Simulation summary

PtNiGeSi (#4), under uniaxial strain of -1.5% in the [100] direction; PBE; distance from nickel to the furthest atom in its first coordination sphere: 3.071 Å; mean lateral strain ε_lat: 0.755 %
Fe3Pt4Ni5 (#38); PBEsol; distance from nickel to the furthest atom in its first coordination sphere: 2.765 Å
ordered NiP0.5As0.5 (#12), ε_biax = +1.6% in the (100) plane; PBEsol; distance from nickel to the furthest atom in its first coordination sphere: 2.681 Å; strain along the (100) plane normal: -1.316 %
Co2Ni3Si10 (C2/m), +2% biaxial strain in the (001) plane; PBE; distance from nickel to the furthest atom in its first coordination sphere: 2.403 Å; strain along the (001) plane normal: -1.769 %
MnFePdNi5 (#38), ε_biax = +1.5% in the (001) plane; PBE; distance from nickel to the furthest atom in its first coordination sphere: 2.658 Å; strain along the (001) plane normal: -1.706 %
MnFePtNi5 (#71), under uniaxial strain of -1% in the [001] direction; PBEsol; distance from nickel to the furthest atom in its first coordination sphere: 2.542 Å; mean lateral strain ε_lat: 0.367 %
MnP-type nickel monogermanide, ε_biax = -0.75% in the (001) plane; PBE; distance from nickel to the furthest atom in its first coordination sphere: 2.842 Å; strain along the (001) plane normal: 0.802 %
PtNiSi2 (#31); PBE; distance from nickel to the furthest atom in its first coordination sphere: 2.837 Å
Pt2Ni2Ga3Al3 (#6), ε_biax = +1.5% in the (001) plane; PBE; distance from nickel to the furthest atom in its first coordination sphere: 2.924 Å; strain along the (001) plane normal: -1.233 %
RuNiGe2 (Pmn21), at 10 GPa; r²SCAN; distance from nickel to the furthest atom in its first coordination sphere: 2.538 Å; volume strain εV: -4.941 %
Ni3Ag3Sn2 (Amm2), -2% biaxial strain in the (001) plane; PBEsol; distance from nickel to the furthest atom in its first coordination sphere: 3.186 Å; strain along the (001) plane normal: 3.396 %
MnP-type NiSi (Pnma); PBE; distance from nickel to the furthest atom in its first coordination sphere: 2.699 Å
CoNi3Si8 (Pmmm), +1.2% uniaxial strain along [001]; PBEsol; distance from nickel to the furthest atom in its first coordination sphere: 2.348 Å; mean lateral strain ε_lat: -0.376 %
CoNiB (#46), ε_biax = -1.5% in the (001) plane; PBE; distance from nickel to the furthest atom in its first coordination sphere: 2.677 Å; strain along the (001) plane normal: 1.530 %
RuCoNi2Si8 (#10), ε_biax = -2.4% in the (001) plane; PBE; distance from nickel to the furthest atom in its first coordination sphere: 2.417 Å; strain along the (001) plane normal: 2.524 %
RuPdNi2Si4 (#6), under uniaxial strain of +1.5% in the [010] direction; PBEsol; distance from nickel to the furthest atom in its first coordination sphere: 2.449 Å; mean lateral strain ε_lat: -0.495 %